Computed values

crystal, space group, functional, net spin moment [μB per atom]
NiHfSe2, P3m1, r²SCAN, 0.00